Simulation summary

crystal; symmetry; system; functional; remark; result
gas-phase reaction Si(OtBu)4 → Si(OtBu)3 + OtBu; -; -; ωB97M-V//PBE0-D3(BJ); not checked against measurements; "bond dissociation enthalpy at 298 K 542.9 kJ/mol; Gibbs energy of reaction at 298 K and 1 bar 475 kJ/mol; Gibbs energy of reaction at 500 K and 1 bar 428 kJ/mol; Gibbs energy of reaction at 700 K and 1 bar 380 kJ/mol"
the gas-phase dissociation Co(SiH3)(CO)4 → Co(CO)4 + SiH3; -; -; r2SCAN-D4//ωB97X-D3(BJ); "not checked against measurements; the double hybrid and the other functionals disagree"; bond dissociation energy at 0 K 2.50 eV
gaseous PdF4⁺; -; doublet, in loosely held pieces, cation of: palladium tetrafluoride; ωB97X-D3(BJ); a ground state's spin is unsure; shortest Pd-F distance 1.785 Å
gaseous GaHF2; -; name: difluorohydridogallium; r2SCAN-D4//ωB97X-D3(BJ); not checked against measurements; "adiabatic ionization energy (the cation is rearranged) 10.10 eV; adiabatic electron affinity 1.10 eV; anion vertical detachment energy 2.23 eV"
the aqueous conversion of [Cu(C2H5O7P2)(H2O)4]⁻ (distorted square pyramidal, doublet, ligand bound by 1 phosphoryl O, protonated at alcohol O and phosphoryl O) to [Cu(C2H5O7P2)(H2O)3]⁻ (trigonal bipyramidal, doublet, ligand bound by 2 phosphoryl O, protonated at alcohol O and phosphoryl O); -; "balanced by liquid water; ligand, in any protonation state: 1-hydroxyethane-1,1-diphosphonate"; LC-ωPBE-D3(BJ)/SMD//B3LYP-D4 with no outer waters; not checked against measurements; standard Gibbs energy change at 25 °C -16.8 kJ/mol
H3PO4-assisted Si(NH2)F2-NHSiH3 + H2O reaction (aqueous Si–N cleavage, silicon nitride cluster model); -; 3 further explicit waters, etchant at 1 mol/L, associative path; LC-ωPBE-D3(BJ)/SMD//B3LYP-D4; this method missed its lab check; "Gibbs energy of the seventh intermediate relative to the separated reactants (adduct, 25 °C) -64.3 kJ/mol; Gibbs energy of the eighth transition state relative to the separated reactants (Si-N breaks, 25 °C) -10.8 kJ/mol; Gibbs energy of the product complex relative to the separated reactants (25 °C) -66.8 kJ/mol"
pair of neutral Na and Ga atoms in vacuum; -; lowest electronic state found, relative to the separate atoms; scalar-relativistic Hartree-Fock; not checked against measurements; "interaction energy (1.6 Å apart) 6.401 eV; interaction energy (1.8 Å apart) 3.636 eV; interaction energy (2 Å apart) 2.119 eV; interaction energy (2.2 Å apart) 1.036 eV; interaction energy (2.4 Å apart) 0.408 eV; interaction energy (2.6 Å apart) 0.078 eV"
clean Rh(111); -; "surface Rh atom (bonded to 9 Rh, and to N and Si of the adsorbate; 0.1 Å above the adsorbate-free surface's top heavy atom) beside reacted SiH(NMe2)3 (split into C6H18N3Si (on Rh) and H (on Rh)), coverage 1.01 per nm²"; r2SCAN ΔSCF on r2SCAN+rVV10 geometries; "its lab check passed, but had no case like this; other products may be lower"; "core-level Rh 3d5/2 binding energy (from the Fermi level, calibrated to one measured line) 307.22 eV; core-level Rh 3d5/2 binding-energy shift (relative to the substrate's own line) 0.00 eV; initial-state part of the Rh 3d5/2 shift (relative to the substrate's own line) -0.20 eV; final-state (screening) part of the Rh 3d5/2 shift (relative to the substrate's own line) 0.20 eV"
polar orthorhombic (Pca21) HfO2 with La on 6.25% of the cation sites, Y on 6.25% of the cation sites and compensating vacancies on 3.12% of the O sites; -; stress-free, one quasi-random Hf28La2Y2O62 cell; r2SCAN+rVV10; -; "density 9.787 g/cm³; effective polar phonon frequency 281 cm-1"
amorphous 5:1:3 indium-gallium-zinc oxide; -; "Ga atom (bonded to 4 O; 3.78 Å from the defect) at interstitial H (charge +1; as a hydroxyl; nearest metals Zn at 2.3 Å, In at 2.6 Å, In at 2.7 Å, In at 2.7 Å and Zn at 3.0 Å)"; HSE06 on r2SCAN geometries; "such values missed their lab check; a learned potential made the glass"; quadrupole coupling C_Q of ⁷¹Ga 13.2 MHz
In on Sn's site beside a vacancy of S in free-standing monolayer 1T-SnS2; -; -; HSE06 hybrid DFT; -; "most stable charge with Fermi level in mid gap 1 e; highest stable charge 1 e; lowest stable charge -1 e"
SiGe (F-43m) with Sn replacing 1.56% of the Ge atoms (3.7×10²⁰ cm⁻³); -; ordered alloy, periodic array of neutral dopants, at the undoped r2SCAN lattice, site symmetry -43m; r2SCAN meta-GGA; not checked against measurements; "mean nearest-neighbor distance of Sn 2.531 Å; displacement of Sn from the lattice site 0.00 Å; mean nearest-neighbor distance of the replaced atom in the undoped host 2.402 Å"
beta-Ga2O3; C2/m; P on O's site, threefold (two tetrahedral Ga neighbors) O site, charge +1, P relaxed off the site; HSE06 hybrid DFT; -; "on-site force constant of P (softest direction) 22.8 eV/Å²; on-site force constant of P (intermediate direction) 26.3 eV/Å²; on-site force constant of P (stiffest direction) 26.6 eV/Å²"
Al/F co-doped SrHfO3 perovskite (1 Al replacing Hf and 1 F replacing O per 8 f.u.); -; lowest arrangement found, stress-free, space group P1, pseudocubic axes a ≤ b ≤ c, single domain at 0 K and fixed strain; GGA-PBEsol; the same calculation in r2SCAN+rVV10 missed its lab check; "lowest principal static permittivity 24.3; middle principal static permittivity 26.7; highest principal static permittivity 37.5"
Ru; No. 194; freestanding nanowire (growth direction [10-10], diameter 0.86 nm), 20 atoms per repeat, 300 K, current along the wire; RPBE on rescaled r2SCAN geometries; "not checked against measurements; functionals differ widely on its moments"; "ballistic conductance (Fermi level shifted by -0.2 eV) 6.07 G₀; ballistic conductance (Fermi level shifted by -0.1 eV) 6.31 G₀; ballistic conductance (Fermi level shifted by +0.1 eV) 6.68 G₀; ballistic conductance (Fermi level shifted by +0.2 eV) 6.10 G₀"
the aqueous cleavage of the In-N bond of In(OH)2(H2O)-NHIn(OH)2(H2O) (a cluster model of InN) by HF2⁻; -; 3 further explicit waters, etchant at 1 mol/L, a path on which the metal first binds the new group; ωB97M-V/SMD//B3LYP-D4; "this method missed its lab check; includes the metal's uptake of water; the metal may hold too few waters; forms with a further bridge, which can be much lower, were left out"; Gibbs energy of the product complex relative to the separated reactants (25 °C) -47.8 kJ/mol